Calculated properties

DFT (r2SCAN) predicts that As diffusion along the Σ5 (210)[001] symmetric tilt grain boundary in fcc Cu (remark: this method missed its lab check; may depend on the cell's width) has a sum of migration energy along [1-20] and any defect formation energy of 1.21 eV, an activation energy difference relative to bulk diffusion, along the easiest direction of -0.67 eV and a segregation-corrected activation energy difference, Q_gb + E_seg − Q_bulk (easiest direction) of -1.37 eV.

RPBE gives copper diffusion along the Σ5 (210)[001] symmetric tilt grain boundary in fcc aluminum (remark: the same calculation in r2SCAN missed its lab check) a sum of migration energy along [001] and any defect formation energy of 0.65 eV, a sum of migration energy along [1-20] and any defect formation energy of 0.95 eV, an activation energy difference relative to bulk diffusion, along the easiest direction of -0.49 eV and a segregation-corrected activation energy difference, Q_gb + E_seg − Q_bulk (easiest direction) of -0.96 eV.

DFT (r2SCAN) predicts that Rh self-diffusion in bulk fcc Rh (remark: this method missed its lab check) has an E_a (diffusion, incl. any defect formation) of 3.70 eV.

DFT-PBEsol gives Ag diffusion along the Σ9 (221)[1-10] symmetric tilt grain boundary in fcc Au (remark: the same calculation in r2SCAN missed its lab check) a sum of migration energy along [1-10] and any defect formation energy of 0.98 eV and a sum of migration energy along [11-4] and any defect formation energy of 1.07 eV.

DFT (r2SCAN) predicts that Mo self-diffusion along the Σ13 (431)[-111] symmetric tilt grain boundary in bcc Mo (remark: this method missed its lab check) has a sum of migration energy along [-111] and any defect formation energy of 2.72 eV, a sum of migration energy along [2-57] and any defect formation energy of 2.72 eV and an activation energy difference relative to bulk diffusion, along the easiest direction of -1.70 eV.

DFT (r2SCAN) predicts that carbon diffusion along the Σ5 (310)[001] symmetric tilt grain boundary in fcc silver (remark: this method missed its lab check) has a sum of migration energy along [001] and any defect formation energy of 0.47 eV, a sum of migration energy along [1-30] and any defect formation energy of 0.79 eV, an activation energy difference relative to bulk diffusion, along the easiest direction of -0.38 eV and a segregation-corrected activation energy difference, Q_gb + E_seg − Q_bulk (easiest direction) of -0.93 eV.

DFT-PBEsol predicts that nitrogen diffusion along the (10-11)[1-210] symmetric tilt grain boundary in hexagonal close-packed ruthenium (remark: the same calculation in r2SCAN missed its lab check) has a sum of migration energy along [1-210] and any defect formation energy of 0.96 eV, a sum of migration energy along [10-1-2] and any defect formation energy of 1.76 eV, an activation energy difference relative to bulk diffusion, along the easiest direction of -0.10 eV and a segregation-corrected activation energy difference, Q_gb + E_seg − Q_bulk (easiest direction) of -0.81 eV.